Computed values

With PBEsol + Boltzmann transport, we obtain for Pt2MgCa2 in Immm (remark: the same calculation in r2SCAN missed its lab check) an electron mean free path at 295 K, as ρλ over the phonon-limited resistivity (along a) of 16.6 nm, an electron mean free path at 295 K, as ρλ over the phonon-limited resistivity (along b) of 15.5 nm, an electron mean free path at 295 K, as ρλ over the phonon-limited resistivity (along c) of 16.6 nm, a current-weighted electron mean free path at 295 K (along a) of 17.7 nm, a current-weighted electron mean free path at 295 K (along b) of 16.8 nm and a current-weighted electron mean free path at 295 K (along c) of 18.6 nm.

Calculations on fcc calcium in Fm-3m with RPBE + Boltzmann transport yield an electron mean free path at 295 K, as ρλ over the phonon-limited resistivity of 19.0 nm and a current-weighted electron mean free path at 295 K of 20.6 nm.

Calculations on B2 AuMg in Pm-3m with r2SCAN with spin–orbit coupling + Boltzmann transport (remark: the same calculation in r2SCAN missed its lab check) yield an electron mean free path at 295 K, as ρλ over the phonon-limited resistivity of 12.8 nm and a current-weighted electron mean free path at 295 K of 13.7 nm.

With r2SCAN + Boltzmann transport, we obtain for C15 Al2Sc in Fd-3m (remark: this method missed its lab check) an electron mean free path at 295 K, as ρλ over the phonon-limited resistivity of 8.70 nm and a current-weighted electron mean free path at 295 K of 9.64 nm.

With r2SCAN + Boltzmann transport, we obtain for Cu2SrSi2 in I4/mmm (remark: this method missed its lab check) an electron mean free path at 295 K, as ρλ over the phonon-limited resistivity (along a) of 12.0 nm, an electron mean free path at 295 K, as ρλ over the phonon-limited resistivity (along c) of 13.5 nm, a current-weighted electron mean free path at 295 K (along a) of 12.6 nm and a current-weighted electron mean free path at 295 K (along c) of 13.8 nm.

With r2SCAN with spin–orbit coupling + Boltzmann transport, we obtain for Ru2MgSc3 in P4/mmm (remark: the same calculation in r2SCAN missed its lab check) an electron mean free path at 295 K, as ρλ over the phonon-limited resistivity (along a) of 9.87 nm, an electron mean free path at 295 K, as ρλ over the phonon-limited resistivity (along c) of 10.6 nm, a current-weighted electron mean free path at 295 K (along a) of 11.1 nm and a current-weighted electron mean free path at 295 K (along c) of 11.5 nm.

With r2SCAN with spin–orbit coupling + Boltzmann transport, we obtain for Al2IrLi in Fm-3m (remark: the same calculation in r2SCAN missed its lab check) an electron mean free path at 295 K, as ρλ over the phonon-limited resistivity of 8.03 nm and a current-weighted electron mean free path at 295 K of 9.23 nm.

Calculations on Ni3Mg2Si in R-3m with RPBE + Boltzmann transport (remark: the same calculation in r2SCAN missed its lab check) yield an electron mean free path at 295 K, as ρλ over the phonon-limited resistivity (along a) of 11.1 nm, an electron mean free path at 295 K, as ρλ over the phonon-limited resistivity (along c) of 12.5 nm, a current-weighted electron mean free path at 295 K (along a) of 13.4 nm and a current-weighted electron mean free path at 295 K (along c) of 13.7 nm.

Calculations on Pd2LuSi2 in I4/mmm with RPBE + Boltzmann transport (remark: the same calculation in r2SCAN missed its lab check) yield an electron mean free path at 295 K, as ρλ over the phonon-limited resistivity (along a) of 6.13 nm, an electron mean free path at 295 K, as ρλ over the phonon-limited resistivity (along c) of 7.55 nm, a current-weighted electron mean free path at 295 K (along a) of 7.00 nm and a current-weighted electron mean free path at 295 K (along c) of 8.05 nm.

With PBEsol + Boltzmann transport, we obtain for B20 cobalt monosilicide (remark: the same calculation in r2SCAN missed its lab check) an electron mean free path at 295 K, as ρλ over the phonon-limited resistivity of 15.1 nm and a current-weighted electron mean free path at 295 K of 26.9 nm.

With PBEsol + Boltzmann transport, we obtain for rock-salt SnAs in Fm-3m (remark: the same calculation in r2SCAN missed its lab check; the phonons aren't converged) an electron mean free path at 295 K, as ρλ over the phonon-limited resistivity of 12.5 nm and a current-weighted electron mean free path at 295 K of 12.8 nm.

Calculations on Pd5Ca in P6/mmm with r2SCAN with spin–orbit coupling + Boltzmann transport (remark: the same calculation in r2SCAN missed its lab check) yield an electron mean free path at 295 K, as ρλ over the phonon-limited resistivity (along a) of 5.25 nm, an electron mean free path at 295 K, as ρλ over the phonon-limited resistivity (along c) of 4.01 nm, a current-weighted electron mean free path at 295 K (along a) of 6.45 nm and a current-weighted electron mean free path at 295 K (along c) of 4.68 nm.

With r2SCAN + Boltzmann transport, we obtain for Li2AgSn in F-43m (remark: this method missed its lab check) an electron mean free path at 295 K, as ρλ over the phonon-limited resistivity of 13.5 nm and a current-weighted electron mean free path at 295 K of 14.3 nm.

Calculations on L12 Al3Zr in Pm-3m with r2SCAN with spin–orbit coupling + Boltzmann transport (remark: the same calculation in r2SCAN missed its lab check) yield an electron mean free path at 295 K, as ρλ over the phonon-limited resistivity of 9.87 nm and a current-weighted electron mean free path at 295 K of 10.4 nm.

With RPBE + Boltzmann transport, we obtain for hexagonal close-packed rhenium (remark: the phonons aren't converged; the lattice has imaginary phonons at 295 K in one or more functionals) an electron mean free path at 295 K, as ρλ over the phonon-limited resistivity (along a) of 4.36 nm, an electron mean free path at 295 K, as ρλ over the phonon-limited resistivity (along c) of 3.96 nm, a current-weighted electron mean free path at 295 K (along a) of 4.99 nm and a current-weighted electron mean free path at 295 K (along c) of 5.07 nm.

With r2SCAN + Boltzmann transport, we obtain for tetragonal tin monophosphide (remark: this method missed its lab check) an electron mean free path at 295 K, as ρλ over the phonon-limited resistivity (along a) of 15.0 nm, an electron mean free path at 295 K, as ρλ over the phonon-limited resistivity (along c) of 15.0 nm, a current-weighted electron mean free path at 295 K (along a) of 15.6 nm and a current-weighted electron mean free path at 295 K (along c) of 14.3 nm.